polar o-Hf0.5Zr0.5O2 with 6.25% of the cations replaced by Er and 1.56% of the O sites left vacant as compensation, (001)-oriented film, ε = -2% (biaxial), one Hf15Zr15Er2O63 special quasirandom structure, monodomain, x1 along the long cell axis, x3 along P referenced to fluorite / r2SCAN+rVV10 (remark: not checked against measurements) / piezoelectric tensor element e33: -0.89 C m⁻² / piezoelectric tensor element e31: -0.57 C m⁻² / piezoelectric tensor element e32: -1.69 C m⁻² / piezoelectric tensor element e15: 0.02 C m⁻² / piezoelectric tensor element e24: 0.79 C m⁻²
wz-Al0.67Sc0.33N with a cation-site Ga concentration of 16.7%, (0001) film, ε_xx = ε_yy = +2%, single SQS cell (Al24Sc16Ga8N48), single ferroelectric domain / r2SCAN (remark: not checked against measurements) / piezoelectric tensor element e33: 2.95 C m⁻² / piezoelectric tensor element e31: -0.61 C m⁻² / piezoelectric tensor element e15: -0.12 C m⁻² / clamped-film piezoelectric coefficient e31,f: -2.66 C m⁻²
wurtzite-structure AlN containing 8.33 at.% zinc and 4.17 at.% tantalum relative to total cations, cell and ions relaxed to zero stress, one Al42Zn4Ta2N48 SQS cell, single ferroelectric domain / PBEsol (remark: not checked against measurements) / piezoelectric tensor element e33: 1.66 C m⁻² / piezoelectric tensor element e31: -0.61 C m⁻² / piezoelectric tensor element e15: -0.33 C m⁻² / clamped-film piezoelectric coefficient e31,f: -1.19 C m⁻²
wurtzite AlN with Ga on 16.7% of the cation sites and Gd on 16.7% of the cation sites, stress-free, one quasi-random Al32Ga8Gd8N48 cell, single domain / HSE06 (remark: not checked against measurements) / piezoelectric tensor element e33: 1.51 C m⁻² / piezoelectric tensor element e31: -0.59 C m⁻² / piezoelectric tensor element e15: -0.38 C m⁻² / clamped-film piezoelectric coefficient e31,f: -1.16 C m⁻²
wz-Al0.75Sc0.25N with a cation-site Ga concentration of 16.7%, (0001) film, ε_xx = ε_yy = +3%, single SQS cell (Al28Sc12Ga8N48), single ferroelectric domain / r2SCAN (remark: not checked against measurements) / piezoelectric tensor element e33: 2.80 C m⁻² / piezoelectric tensor element e31: -0.51 C m⁻² / piezoelectric tensor element e15: -0.08 C m⁻² / clamped-film piezoelectric coefficient e31,f: -2.17 C m⁻²
polar o-ZrO2 with 3.12% of the cations replaced by Ba and 1.56% of the O sites left vacant as compensation, (111)-oriented film, ε = -1% (biaxial), one Zr31BaO63 special quasirandom structure, monodomain, x1 along the long cell axis, x3 along P referenced to fluorite / PBEsol (remark: not checked against measurements) / piezoelectric tensor element e33: -1.83 C m⁻² / piezoelectric tensor element e31: -1.35 C m⁻² / piezoelectric tensor element e32: -2.05 C m⁻² / piezoelectric tensor element e15: -0.21 C m⁻² / piezoelectric tensor element e24: 0.70 C m⁻²
wz-AlN with a cation-site B concentration of 16.7%, (0001) film, ε_xx = ε_yy = +3%, single SQS cell (Al40B8N48), single ferroelectric domain / LDA (remark: not checked against measurements) / piezoelectric tensor element e33: 2.37 C m⁻² / piezoelectric tensor element e31: -0.33 C m⁻² / piezoelectric tensor element e15: 0.11 C m⁻² / clamped-film piezoelectric coefficient e31,f: -1.26 C m⁻²
polar o-ZrO2 with 12.5% of the cations replaced by Ga and 3.12% of the O sites left vacant as compensation, (001)-oriented film, ε = 0% (biaxial), one Zr28Ga4O62 special quasirandom structure, monodomain, x1 along the long cell axis, x3 along P referenced to fluorite / r2SCAN+rVV10 (remark: not checked against measurements; the polar phase is strongly distorted) / piezoelectric tensor element e33: -1.22 C m⁻² / piezoelectric tensor element e31: 0.67 C m⁻² / piezoelectric tensor element e32: -2.24 C m⁻² / piezoelectric tensor element e15: -0.02 C m⁻² / piezoelectric tensor element e24: 0.86 C m⁻²